{"formula": "monoclinic ZnV₂O₆(10-1)/antifluorite Na₂Te(111) heterostructure", "xc": "r²SCAN+rVV10 with HSE06 band edges", "valence offset (film less substrate) [eV]": -3.03, "conduction offset (film less substrate) [eV]": -2.17}
{"formula": "Immm Na2PtO2(011) on R-3 CaSnF6(01-12)", "xc": "r²SCAN+rVV10 with HSE06 band edges", "valence offset (film less substrate) [eV]": 5.97, "conduction offset (film less substrate) [eV]": 1.19}
{"formula": "Pn-3m Ag2O(100) on P-4m2 CdZnTe2(100) [zincblende (110)]", "xc": "r²SCAN+rVV10 with HSE06 band edges", "valence offset (film less substrate) [eV]": -0.722, "conduction offset (film less substrate) [eV]": -1.22}
{"formula": "P21/m ZrTe3(001) on Fm-3m Co2FeAl(110)", "xc": "r²SCAN+rVV10", "work of separation [J/m²]": 1.71, "shortest distance across [Å]": 2.47, "contact potential [eV]": -0.0469}
{"formula": "Tl(0001)/1L-MoSi₂N₄ junction", "xc": "r²SCAN+rVV10 with HSE06 band edges", "remark": "this method failed a lab check: a barrier's change between two contacts, against spectra", "electron barrier [eV]": 0.0604, "hole barrier [eV]": 2.32}
{"formula": "orthorhombic RuAs₂(010) deposited on tetragonal CuInSe₂(103)", "xc": "r²SCAN+rVV10", "work of separation [J/m²]": 0.896, "shortest distance across [Å]": 2.58, "interface dipole [eV]": -0.403}
{"formula": "fcc Pb(110) deposited on cubic La₂O₃(110)", "xc": "r²SCAN+rVV10", "shortest distance across [Å]": 2.24, "interface dipole [eV]": 1.85}
{"formula": "Ti₃GeO₈", "sg": "P2/m, no. 10", "case": "(20-1) face", "xc": "DFT-r2SCAN", "surface energy [J/m2]": 0.83}
{"formula": "antiperovskite Na₃OCl(100)/cubic PbSe(100) heterostructure", "xc": "r²SCAN+rVV10 with HSE06 band edges", "valence offset (film less substrate) [eV]": -2.36, "conduction offset (film less substrate) [eV]": 0.991}
{"formula": "P4/mmm TiAlN2(001) [rock salt (100)] on P4mm BaTiO3(100)", "xc": "r²SCAN+rVV10", "remark": "this method failed a lab check: work of separation", "work of separation [J/m²]": 4.14}
{"formula": "C2/m In2Ge2O7(010) on P-3m1 BaMg2Bi2(0001)", "xc": "r²SCAN+rVV10", "work of separation [J/m²]": 1.94, "shortest distance across [Å]": 1.92, "interface dipole [eV]": 0.348}
{"formula": "Li4Hg3Sb", "sg": "I4/mmm", "xc": "r²SCAN+rVV10", "remark": "the crystal is unstable", "energy given off on taking up solid Mg [eV per Mg atom]": 1.63}
{"formula": "vacancy-ordered double perovskite Cs₂ZrCl₆(110) deposited on cubic GaSb(110)", "xc": "r²SCAN+rVV10", "work of separation [J/m²]": 0.115, "shortest distance across [Å]": 3.61, "interface dipole [eV]": -0.0383}
{"formula": "P4/mmm BaNb4O6(001) on F-43m GaAs(110)", "xc": "r²SCAN+rVV10 with HSE06 band edges", "remark": "this method failed a lab check: a barrier's change between two metals on one substrate", "electron barrier [eV]": 0.952, "hole barrier [eV]": 0.354}
{"formula": "I4/mmm NbGa3(112) on P-31m CaSb2O6(10-12)", "xc": "r²SCAN+rVV10", "remark": "this method failed a lab check: work of separation", "work of separation [J/m²]": 1.59}
{"formula": "cubic LaTe(100) deposited on α-CdP₂(010)", "xc": "r²SCAN+rVV10", "shortest distance across [Å]": 2.71, "interface dipole [eV]": -0.523}
{"formula": "tetragonal Ba₄Sb₂O(001) deposited on tetragonal CdGeAs₂(100)", "xc": "r²SCAN+rVV10", "work of separation [J/m²]": 0.868, "shortest distance across [Å]": 2.71, "interface dipole [eV]": -0.951}
{"formula": "fcc Ni(100) deposited on cubic LaRu₂(100)", "xc": "r²SCAN+rVV10", "work of separation [J/m²]": 3.77, "shortest distance across [Å]": 2.44, "contact potential [eV]": 1.37}
{"formula": "tetragonal WO₃(001) deposited on cubic Si(110), coincidence cell 2", "xc": "r²SCAN+rVV10", "work of separation [J/m²]": 1.12, "shortest distance across [Å]": 1.63, "interface dipole [eV]": 1.05}
{"formula": "trigonal Ge₂Sb₂Te₅(0001)/orthorhombic KAuO₂(001) heterostructure", "xc": "r²SCAN+rVV10 with HSE06 band edges", "valence offset (film less substrate) [eV]": 0.646, "conduction offset (film less substrate) [eV]": -1.92}
{"formula": "Ba₃O", "sg": "Cmme, no. 67", "xc": "r²SCAN+rVV10", "work of adhesion to Al(001) by r2SCAN+rVV10 [J/m²]": 1.39}
{"formula": "orthorhombic Ag₂SeO₄(001)/hexagonal LiO(0001) heterostructure", "xc": "r²SCAN+rVV10 with HSE06 band edges", "valence offset (film less substrate) [eV]": -0.742, "conduction offset (film less substrate) [eV]": -3.07}
{"formula": "Pnma SrCaGe(100) on F-43m ZnTe(110)", "xc": "r²SCAN+rVV10 with HSE06 band edges", "valence offset (film less substrate) [eV]": 0.714, "conduction offset (film less substrate) [eV]": -0.464}
{"formula": "amorphous Al₀.₆Be₀.₄O₁.₃ gate dielectric on GaN", "xc": "r²SCAN with hybrid band edges", "remark": "a learned potential made the glass; this method failed a lab check: barrier for electrons", "electron barrier [eV]": 2.69}
{"formula": "bcc Li(100) deposited on orthorhombic Fe₃Al₂Si₄(010)", "xc": "r²SCAN+rVV10", "work of separation [J/m²]": 2.28, "shortest distance across [Å]": 2.38, "contact potential [eV]": -2.07}
{"formula": "cubic BeS(110) deposited on cubic PtP₂(110)", "xc": "r²SCAN+rVV10", "work of separation [J/m²]": 0.902, "shortest distance across [Å]": 2.12, "interface dipole [eV]": -0.163}
{"formula": "WS₂/WSeTe heterobilayer", "xc": "r²SCAN+rVV10 with HSE06 band edges", "electron barrier from the lower sheet into the upper [eV]": -0.593}
{"formula": "cubic TmAu(111) deposited on rhombohedral Al₂O₃(0001)", "xc": "r²SCAN+rVV10", "shortest distance across [Å]": 2.38, "interface dipole [eV]": 0.319}
{"formula": "amorphous HfO₂ with a Ga₃Ba metal gate", "xc": "DFT-r2SCAN", "remark": "a learned potential made the glass; this method failed a lab check: effective work function on HfO₂", "effective work function [eV]": 3.28}
{"formula": "orthorhombic Ru₂Si(001)/monoclinic La₂Si₂O₇(011) Schottky contact", "xc": "r²SCAN+rVV10 with HSE06 band edges", "remark": "this method failed a lab check: a barrier's change between two metals on one substrate", "electron barrier [eV]": 3.23, "hole barrier [eV]": 3.72}
{"formula": "cubic SrMg(110) deposited on cubic ZnS(110)", "xc": "r²SCAN+rVV10", "shortest distance across [Å]": 2.51, "interface dipole [eV]": -1.97}
{"formula": "hexagonal CdS(10-10) deposited on TiO₂(110) [P4₂/mnm]", "xc": "r²SCAN+rVV10", "work of separation [J/m²]": 0.906, "shortest distance across [Å]": 2.23, "interface dipole [eV]": 0.0816}